Ho$_{4}$C$_{2}$As (Cmcm)
functional: DFT (r2SCAN)
width of the hyperbolic energy window: 0.00 eV
CIE 1976 a,b chroma: 1
CIE L*: 67
redness (a*): 0.00
b* color value (+ yellow, − blue): -1
solar absorption efficiency of a flat surface: 63 %

ThOs$_{2}$Ge$_{2}$ (I4/mmm)
functional: DFT (r2SCAN)
width of the hyperbolic energy window: 0.00 eV
CIE 1976 a,b chroma: 4
CIE L*: 70
redness (a*): -2
b* color value (+ yellow, − blue): -4
smallest principal value of ħω_p: 3.31 eV

TiTa$_{5}$C$_{4}$ (C2/m)
functional: DFT (r2SCAN)
width of the hyperbolic energy window: 0.00 eV
CIE 1976 a,b chroma: 2
CIE L*: 75.8
redness (a*): 0.00
b* color value (+ yellow, − blue): 2
smallest principal value of ħω_p: 2.37 eV

MgCu2-type HfMo$_{2}$
functional: DFT (r2SCAN)
width of the hyperbolic energy window: 0.00 eV
CIE 1976 a,b chroma: 2
CIE L*: 84.4
redness (a*): -2
b* color value (+ yellow, − blue): 1
smallest principal value of ħω_p: 5.13 eV

Dy3Co2Ga9 (Immm)
functional: DFT (r2SCAN)
width of the hyperbolic energy window: 0.00 eV
CIE 1976 a,b chroma: 3
CIE L*: 79
redness (a*): -1
b* color value (+ yellow, − blue): 3
smallest principal value of ħω_p: 1.52 eV

Tm$_{10}$In$_{3}$Sb$_{3}$ (P$\bar{6}$2m)
functional: r²SCAN+rVV10
width of the hyperbolic energy window: 0.00 eV
CIE 1976 a,b chroma: 2
CIE L*: 75
redness (a*): 1
b* color value (+ yellow, − blue): 1
smallest principal value of ħω_p: 1.37 eV

Hf9W4Se (P63/mmc)
functional: DFT (r2SCAN)
width of the hyperbolic energy window: 0.00 eV
CIE 1976 a,b chroma: 5
CIE L*: 78.1
redness (a*): -1
b* color value (+ yellow, − blue): 5
smallest principal value of ħω_p: 2.03 eV

bcc Bi
functional: r²SCAN+rVV10
width of the hyperbolic energy window: 0.00 eV
CIE 1976 a,b chroma: 5
CIE L*: 91
redness (a*): 1
b* color value (+ yellow, − blue): 5
smallest principal value of ħω_p: 10.57 eV

CaLaPt$_{2}$P$_{2}$ (P$\bar{3}$m1)
functional: DFT (r2SCAN)
width of the hyperbolic energy window: 0.28 eV
CIE 1976 a,b chroma: 7
CIE L*: 66
redness (a*): 4
b* color value (+ yellow, − blue): 6
smallest principal value of ħω_p: 0.81 eV

ZrTiC (Imma)
functional: DFT (r2SCAN)
width of the hyperbolic energy window: 0.00 eV
CIE 1976 a,b chroma: 13
CIE L*: 73
redness (a*): 3
b* color value (+ yellow, − blue): 13
smallest principal value of ħω_p: 1.73 eV

HoNiSn (Pnma)
functional: DFT (r2SCAN)
width of the hyperbolic energy window: 0.00 eV
CIE 1976 a,b chroma: 4
CIE L*: 72
redness (a*): 4
b* color value (+ yellow, − blue): 1
smallest principal value of ħω_p: 3.20 eV

Zr$_{5}$Zn$_{4}$ (I4/mmm)
functional: DFT (r2SCAN)
width of the hyperbolic energy window: 0.00 eV
CIE 1976 a,b chroma: 1
CIE L*: 80.1
redness (a*): -1
b* color value (+ yellow, − blue): 1
smallest principal value of ħω_p: 1.48 eV

Ca$_{4}$In$_{3}$Ge$_{4}$ (C2/m)
functional: DFT (r2SCAN)
width of the hyperbolic energy window: 0.00 eV
CIE 1976 a,b chroma: 3
CIE L*: 77.7
redness (a*): 1
b* color value (+ yellow, − blue): -2
smallest principal value of ħω_p: 2.38 eV

MAX-phase Ti$_{2}$AlN
functional: DFT (r2SCAN)
width of the hyperbolic energy window: 0.00 eV
CIE 1976 a,b chroma: 6
CIE L*: 74
redness (a*): -3
b* color value (+ yellow, − blue): -5
smallest principal value of ħω_p: 3.42 eV

Pd$_{2}$Al (Pnma)
functional: DFT (r2SCAN)
width of the hyperbolic energy window: 0.00 eV
CIE 1976 a,b chroma: 9
CIE L*: 82.3
redness (a*): 0.00
b* color value (+ yellow, − blue): 9
smallest principal value of ħω_p: 3.90 eV

SrLaTe2 (R-3m)
functional: r²SCAN+rVV10
width of the hyperbolic energy window: 0.00 eV
CIE 1976 a,b chroma: 17
CIE L*: 42
redness (a*): 5
b* color value (+ yellow, − blue): -16
smallest principal value of ħω_p: 3.13 eV

TiTa2C3 (Immm)
functional: DFT (r2SCAN)
width of the hyperbolic energy window: 0.00 eV
CIE 1976 a,b chroma: 9
CIE L*: 65
redness (a*): 8
b* color value (+ yellow, − blue): 4.2
smallest principal value of ħω_p: 6.33 eV

TbMn4Al8 (I4/mmm)
functional: DFT (r2SCAN)
width of the hyperbolic energy window: 0.00 eV
CIE 1976 a,b chroma: 3
CIE L*: 79.1
redness (a*): -1
b* color value (+ yellow, − blue): 2
smallest principal value of ħω_p: 2.37 eV

Zr$_{4}$Zn$_{2}$O (Fd$\bar{3}$m)
functional: DFT (r2SCAN)
width of the hyperbolic energy window: 0.00 eV
CIE 1976 a,b chroma: 3
CIE L*: 76
redness (a*): 0.00
b* color value (+ yellow, − blue): -3
smallest principal value of ħω_p: 1.57 eV

Zr$_{6}$Cu$_{7}$Zn$_{16}$ (Fm$\bar{3}$m)
functional: DFT (r2SCAN)
width of the hyperbolic energy window: 0.00 eV
CIE 1976 a,b chroma: 7
CIE L*: 80.3
redness (a*): -3
b* color value (+ yellow, − blue): 7
smallest principal value of ħω_p: 2.46 eV

Sm9Ga4 (I4/m)
functional: DFT (r2SCAN)
width of the hyperbolic energy window: 0.00 eV
CIE 1976 a,b chroma: 2
CIE L*: 79
redness (a*): 1
b* color value (+ yellow, − blue): 2
smallest principal value of ħω_p: 1.51 eV

ScAg$_{2}$In$_{4}$ (I4/mmm)
functional: DFT (r2SCAN)
width of the hyperbolic energy window: 0.00 eV
CIE 1976 a,b chroma: 3
CIE L*: 85
redness (a*): 0.00
b* color value (+ yellow, − blue): -3
smallest principal value of ħω_p: 5.10 eV

Ga$_{2}$Sb$_{2}$Te$_{5}$ (P$\bar{3}$m1)
functional: DFT (r2SCAN)
width of the hyperbolic energy window: 0.00 eV
CIE 1976 a,b chroma: 6
CIE L*: 84
redness (a*): 3
b* color value (+ yellow, − blue): -5
smallest principal value of ħω_p: 2.74 eV

La$_{4}$Cu$_{3}$Bi$_{8}$ (P$\bar{4}$2m)
functional: DFT (r2SCAN)
width of the hyperbolic energy window: 0.00 eV
CIE 1976 a,b chroma: 3
CIE L*: 73
redness (a*): 0.00
b* color value (+ yellow, − blue): -3
smallest principal value of ħω_p: 1.82 eV

Nb$_{5}$S$_{2}$ (I4/mmm)
functional: DFT (r2SCAN)
width of the hyperbolic energy window: 0.00 eV
CIE 1976 a,b chroma: 5
CIE L*: 80
redness (a*): 0.00
b* color value (+ yellow, − blue): 5
smallest principal value of ħω_p: 2.91 eV

Ti$_{2}$AlC MAX phase (P6$_{3}$/mmc)
functional: DFT (r2SCAN)
width of the hyperbolic energy window: 0.00 eV
CIE 1976 a,b chroma: 4
CIE L*: 72.3
redness (a*): 1
b* color value (+ yellow, − blue): -3
smallest principal value of ħω_p: 2.20 eV

LiNiZn$_{3}$ (Cmcm)
functional: DFT (r2SCAN)
width of the hyperbolic energy window: 0.00 eV
CIE 1976 a,b chroma: 7
CIE L*: 77.7
redness (a*): 6
b* color value (+ yellow, − blue): -3
smallest principal value of ħω_p: 6.47 eV

Tm$_{3}$NiSi$_{3}$ (C2/m)
functional: DFT (r2SCAN)
width of the hyperbolic energy window: 0.00 eV
CIE 1976 a,b chroma: 2
CIE L*: 72
redness (a*): -2
b* color value (+ yellow, − blue): 0.0
smallest principal value of ħω_p: 2.17 eV

Heusler Co$_{2}$MnSn
functional: DFT (r2SCAN)
width of the hyperbolic energy window: 0.00 eV
CIE 1976 a,b chroma: 6
CIE L*: 75
redness (a*): 0.00
b* color value (+ yellow, − blue): -6
smallest principal value of ħω_p: 5.22 eV

Ta3W (Immm)
functional: DFT (r2SCAN)
width of the hyperbolic energy window: 0.00 eV
CIE 1976 a,b chroma: 1
CIE L*: 75
redness (a*): 1
b* color value (+ yellow, − blue): 0.0
smallest principal value of ħω_p: 5.70 eV

Ti$_{5}$CN$_{4}$ (R$\bar{3}$m)
functional: DFT (r2SCAN)
width of the hyperbolic energy window: 0.00 eV
CIE 1976 a,b chroma: 26
CIE L*: 64
redness (a*): 23
b* color value (+ yellow, − blue): 12
smallest principal value of ħω_p: 6.11 eV

ZrSn$_{2}$ (Fddd)
functional: DFT (r2SCAN)
width of the hyperbolic energy window: 0.00 eV
CIE 1976 a,b chroma: 2
CIE L*: 78
redness (a*): 1
b* color value (+ yellow, − blue): -2
smallest principal value of ħω_p: 4.55 eV